{"compound": "O_i point defect near the interface of a-HfO2 on a-In2O3", "system": "a-In2O3, 2.9 Å from interface 2, bonding 1 Hf + 2 In (charge +1) / 4 In (charge -2)", "method": "r2SCAN", "remark": "one site in one model; a metastable level in HSE06; the glass itself may hold the carrier; not converged with the cell's size; its depth differs with its charge; the same calculation in HSE06 missed its lab check", "trap energy ET − EV for the -1/-2 transition, with respect to the a-In2O3 valence band [eV]": 0.80}